According to DFT (r2SCAN), FeGa2Al6 in P-62m has a density of states within about 0.2 eV of the Fermi level of 0.260 states/eV per atom, a spin polarisation near the Fermi level of 3.32 %, a shear modulus (Hill average) of 44.32 GPa, a Young's modulus (Hill average) of 114.1 GPa, an elastic constant C11 of 173.5 GPa and an elastic constant C12 of 66.06 GPa. At the DFT (r2SCAN) level, RaSr2RhO5 in Immm (remark: doubtful: the average over energy may be far from the value at the Fermi level itself, and can even change the other way) shows a density of states within about 0.2 eV of the Fermi level of 0.486 states/eV per atom.